{"formula": "wurtzite gallium nitride", "case": "defect pair of a F interstitial and a substitutional Sc impurity at the Ga site (F_i–Sc_Ga), charge 0, spin 1/2, about Cs symmetry, nucleus: Ga with 4 N at 1.95 to 1.96 Å, 2.7 Å from the atom with the most spin", "xc": "HSE06", "remark": "this charge is never the stable one; the isotropic part lacks core polarization", "principal value of A(⁶⁹Ga) closest to zero [MHz]": -23.5, "middle principal value of A(⁶⁹Ga) by magnitude [MHz]": -25.1, "largest-magnitude principal value of the ⁶⁹Ga hyperfine tensor [MHz]": -26.1}
{"formula": "zinc-blende GaAs", "sg": "F-43m", "case": "C on As's site next to a vacancy of As, charge -1, spin 1/2, about C1 symmetry, nucleus: Ga with 3 As at 2.50 to 2.65 Å and 1 Ga at 2.84 Å, 3.51 Å from the atom with the most spin", "xc": "HSE06", "remark": "this charge is never the stable one; the isotropic part lacks core polarization", "principal value of A(⁶⁹Ga) closest to zero [MHz]": 191, "middle principal value of A(⁶⁹Ga) by magnitude [MHz]": 200, "largest-magnitude principal value of the ⁶⁹Ga hyperfine tensor [MHz]": 223}
{"formula": "beta-Ga2O3", "sg": "C2/m", "case": "Be on Ga's site next to a vacancy of Ga, charge -1, spin 1/2, on the Ga site with 4 O at a mean 1.84 Å and the Ga site with 6 O at a mean 2.00 Å, about C1 symmetry, nucleus: Ga with 5 O at 1.86 to 2.05 Å, 2.72 Å from the atom with the most spin", "xc": "HSE06", "remark": "this charge is never the stable one; the ground state is unsure; the isotropic part lacks core polarization", "principal value of A(⁶⁹Ga) closest to zero [MHz]": -8.50, "middle principal value of A(⁶⁹Ga) by magnitude [MHz]": -11.5, "largest-magnitude principal value of the ⁶⁹Ga hyperfine tensor [MHz]": -11.6}